PET-OMat-S (machine-learned potential) gives a mercury substitutional on cadmium in K4CdCl6 (potassium hexachlorocadmate) (R-3c, #167) (1 out of 4) a ΔE_sub of 1.61 eV.
DFT (PBEsol) predicts that InAl3GaP3As2 (Cm, #8) has a hole effective mass m_h* harmonically averaged over directions of 0.252 m_0 and a mixing enthalpy with respect to Imm2 InAl4P3As2 and Imm2 InGa4P3As2 of 4.769 meV atom⁻¹.
HSE06 hybrid DFT gives a manganese substitutional on iridium in La2IrGe3 (Fmmm, #69) (1 out of 4) (remark: doubtful) a ΔE_sub of 1.65 eV.
vdW-DF2 predicts that Ni substituting for Cu in Ba2IrCuO6 (Fm-3m) (1 in 4) has a mean density of states in a window of roughly ±0.4 eV centred on E_F of 0.542 states/eV per atom, a spin polarization near the Fermi level of 21.08 %, a net μ_spin per cell of 15.49 μB and a maximum site-projected spin moment of 1.636 μB.
DFT (PBEsol) gives MgAg2Zn(110) (Fm-3m, #225) (film thickness 11.3 Å) a workfunction of 4.33 eV.
r2SCAN meta-GGA predicts that TiFePd4 (Cmmm, #65) has a length of lattice vector a of 3.900 angstrom, a lattice constant b of 11.39 angstrom and a cell length c of 3.935 angstrom.
PBEsol+U predicts that Sr2UNiO6 (Fm-3m, #225) has a maximum site-projected spin moment of 1.390 μB, a VRH Poisson's ratio of 0.339, a polycrystalline longitudinal sound velocity of 5.375 km s⁻¹, a polycrystalline shear wave velocity of 2.653 km s⁻¹ and an elastic-constant Debye temperature T_D of 373.7 K.
WC gives RhGaSb (F-43m) a mean density of states in a window of roughly ±0.4 eV centred on E_F of 0.407 states/eV per atom.
mBEEF predicts that a neutral Zr-on-Se antisite (4-fold site) in ScZr4Se8 (R-3m) (26-atom cell) has a mean density of states in a window of roughly ±0.4 eV centred on E_F of 0.456 states/eV per atom.
r2SCAN meta-GGA predicts that a neutral Sb vacancy (5-fold site) in Sr3Pd4Sb4 (Immm) (33-atom cell, from the pure elements) has a formation enthalpy of 2.88 eV.
SevenNet-0 (machine-learned potential) predicts that CaTl2PbBr6 (R3, #146) has a volume of 38.2 Å3/atom.
HSE06 hybrid DFT gives LiAl2In3S4Se4 (P-4) a calculated density of 3.994 g/cm^3, an average nearest-neighbor distance of 2.363 angstrom, a length of lattice vector a of 5.513 angstrom, a cell length c of 11.62 angstrom, a mean In–neighbor distance (4 nearest neighbors) of 2.560 angstrom and a mean Al–neighbor distance (4 nearest neighbors) of 2.335 angstrom.
DFT-LDA gives H-phase Ti2AlC a mean density of states in a window of roughly ±0.4 eV centred on E_F of 0.409 states/eV per atom.
HSE06 hybrid DFT predicts that the (001) surface of Ag2CuIn4 (C2/m) (10.8 Å film) (remark: doubtful) has a mean density of states in a window of roughly ±0.2 eV centred on E_F of 0.358 states/eV per atom.
MACE-MPA-0 (machine-learned potential) predicts that a zinc substitutional on indium (site 1 of 2) in In2Al5As7 (R3m, #160) (1 out of 6) has a ΔE_sub of 0.04 eV.
DFT (PBEsol) predicts that a platinum substitutional on aluminum (site 1 of 2) in D022 vanadium trialuminide (1 out of 27) has a ΔE_sub of -0.21 eV.